First-principles data

Within rev-vdW-DF2//r²SCAN+rVV10, the reaction C2H5O* → C2H4O + H* at a full inhibitor layer of ethanol (bound by EtOH → C2H5O* + ½ H2; 6.7 per nm²) on clean (110) surface of tungsten (1.48 nm² cell) (remark: r2SCAN+rVV10 missed its lab check on layers' densities and losses) is found to have an activation barrier of 0.75 eV, a reaction energy (to the adsorbed products) of 0.16 eV, a reaction energy (to the separated products) of 1.34 eV and a desorption energy of the gaseous product of 1.18 eV.